With rVV10, we obtain for Mo2NbVSe8 (Pmm2, #25) an E_f of -0.64 eV atom⁻¹.
Calculations on Nb3VC3 (R3m, #160) with MS-PBEl (remark: doubtful: it includes the strain energy of another functional's geometry) yield an E_f of -0.54 eV atom⁻¹.